Calculations on gaseous LaCl3(NHMe2)⁻ (doublet, anion of: trichloro(dimethylamine)lanthanum) with ωB97X-D3(BJ) yield a shortest La-Cl distance (center to ligand) of 2.688 Å, a longest La-Cl distance (center to ligand) of 2.757 Å, a La-N distance of 2.707 Å, a smallest Cl-La-Cl angle of 107 degrees, a largest Cl-La-Cl angle of 144 degrees and a smallest Cl-La-N angle of 70 degrees.
With ωB97X-D3(BJ), we obtain for gaseous LaCl3(C2H4)⁻ (doublet, anion of: trichloro(ethylene)lanthanum) a shortest La-Cl distance (center to ligand) of 2.686 Å, a longest La-Cl distance (center to ligand) of 2.700 Å, a shortest La-C distance (center to ligand) of 2.665 Å, a longest La-C distance (center to ligand) of 2.678 Å, a smallest C2H4-La-Cl angle of 105 degrees and a largest C2H4-La-Cl angle of 108 degrees.